Computed values

Hf3S4Se2 (P3m1, No. 156) by PBE+D3(BJ) -> unit-cell parameter a 3.642 Å, lattice parameter c 17.57 Å
Al5P3As2 (Imm2, No. 44) by DFT-PBEsol -> unit-cell parameter a 3.929 Å, b 19.63 Å, lattice parameter c 5.550 Å, ρ 2.930 g/cm³, mean nearest-neighbour (NN) spacing 2.387 Å, mean interatomic distance between phosphorus and its 4 nearest neighbouring atoms 2.378 Å
Sn3Ge4Si3 (Cm, No. 8), P-for-Si substitution (site 2 of 3), substituted fraction x = 1/9 by DFT-r2SCAN (remark: doubtful: the k-mesh, or the interpolation on it, may be too coarse) -> unit-cell parameter a 13.72 Å, b 4.186 Å, lattice parameter c 10.17 Å, per-atom volume change ΔV/V0 1.050 %
Co2B, (101)-oriented film, thickness: approx. 8 Å by DFT-PBEsol -> unit-cell parameter a 4.915 Å, b 6.460 Å, mean nearest-neighbour (NN) spacing 2.046 Å, out-of-plane distance between the outermost atoms 6.698 Å
SnSi7 (Pm, No. 6) by DFT-PBEsol -> unit-cell parameter a 6.481 Å, b 3.912 Å, lattice parameter c 6.803 Å, ρ 3.035 g/cm³, mean nearest-neighbour (NN) spacing 2.374 Å, mean interatomic distance between tin and its 4 nearest neighbouring atoms 2.537 Å
SeS2 (C2) by PBE+D3(BJ) -> unit-cell parameter a 7.553 Å, b 4.030 Å, lattice parameter c 4.668 Å, ρ 3.345 g/cm³, mean nearest-neighbour (NN) spacing 2.141 Å, mean interatomic distance between selenium and its 2 nearest neighbouring atoms 2.269 Å
In4TeSe2S (P3m1, No. 156) by PBE+D3(BJ) -> unit-cell parameter a 4.070 Å, lattice parameter c 16.78 Å
Zr4CP4 (I4/mmm, No. 139) by DFT-PBEsol -> unit-cell parameter a 4.586 Å, lattice parameter c 20.18 Å, ρ 3.919 g/cm³, mean nearest-neighbour (NN) spacing 2.438 Å, shortest interatomic distance d_min 2.293 Å
SnZrHfSe6, isolated sheet by DFT-PBEsol -> unit-cell parameter a 3.749 Å, b 19.65 Å, mean nearest-neighbour (NN) spacing 2.640 Å, out-of-plane distance between the outermost atoms 3.410 Å, mean interatomic distance between selenium and its 3 nearest neighbouring atoms 2.687 Å
alpha-Si3N4 (P31c), Se substituting for N (site 3 of 4), 1 in 16 by DFT-PBEsol -> unit-cell parameter a 7.889 Å, lattice parameter c 5.745 Å, ⟨dNN⟩ (dopant site, 3-fold coordination) 2.322 Å, per-atom volume change ΔV/V0 3.985 %
PtCoO2 (R-3m), Ga substituting for Co, 1 in 7 by DFT-PBE -> unit-cell parameter a 2.868 Å, lattice parameter c 17.98 Å, ⟨dNN⟩ (dopant site, 6-fold coordination) 1.971 Å, per-atom volume change ΔV/V0 1.478 %
Mg2STe (P3m1) by DFT-r2SCAN -> unit-cell parameter a 4.291 Å, lattice parameter c 6.982 Å, ρ 3.106 g/cm³, mean nearest-neighbour (NN) spacing 2.540 Å, mean interatomic distance between magnesium and its 4 nearest neighbouring atoms 2.633 Å
FeKSe2 (C2/c, No. 15), Co-for-Fe substitution, substituted fraction x = 1/8 by DFT-r2SCAN -> unit-cell parameter a 7.355 Å, b 11.75 Å, lattice parameter c 5.645 Å, ⟨dNN⟩ (dopant site, 4-fold coordination) 2.340 Å, per-atom volume change ΔV/V0 -0.550 %
InAl2Sb3 (I-4m2) by DFT-r2SCAN -> unit-cell parameter a 4.463 Å, lattice parameter c 18.87 Å, ρ 4.719 g/cm³, mean nearest-neighbour (NN) spacing 2.708 Å, shortest interatomic distance d_min 2.685 Å
ZnCdO2 (P3m1, No. 156), Mg-for-Zn substitution, 25% Mg doping by DFT-r2SCAN -> unit-cell parameter a 3.390 Å, lattice parameter c 5.648 Å, ⟨dNN⟩ (dopant site, 4-fold coordination) 2.008 Å, per-atom volume change ΔV/V0 -0.004 %
MgScB4 (Pmmm), In substituting for Mg, 1 in 4 by DFT-PBEsol -> unit-cell parameter a 3.121 Å, b 3.520 Å, lattice parameter c 5.334 Å, ⟨dNN⟩ (dopant site, 12-fold coordination) 2.550 Å, per-atom volume change ΔV/V0 1.319 %